When PtSnS<sub>4</sub> [P3m1, trigonal] is calculated with GW (G0W0@PBEsol), the calculated band-gap energy is 1.22 eV.

We ran PBEsol+D3 on Mg2Hg4SSe5 [P3m1] (-2% biaxial strain in the (0001) plane) and found that its calculated band-gap energy is 0.00 eV.

We ran rev-vdW-DF2 on Ga<sub>5</sub>InTe<sub>3</sub>Se<sub>3</sub> [Cm, monoclinic] (at 1 GPa) and found that its calculated band-gap energy is 0.64 eV.

When VCoGe [Pnma] is calculated with HSE06 hybrid DFT, the calculated band-gap energy is 0.00 eV.

We ran GGA-PBEsol on DyPo [R-3m, rhombohedral] (+2.4% biaxial strain in the (11-20) plane, other dimensions held) and found that its calculated band-gap energy is 0.00 eV.

We ran HSE12s on In<sub>9</sub>BiNi<sub>5</sub> [P31m, trigonal] and found that its calculated band-gap energy is 0.00 eV.

When FeKO<sub>3</sub> [R-3, rhombohedral] is calculated with GGA-PBEsol, the calculated band-gap energy is 0.69 eV.

When TaZr<sub>3</sub>C<sub>2</sub>N<sub>2</sub> [R-3m, rhombohedral] is calculated with TPSS, the calculated band-gap energy is 0.00 eV.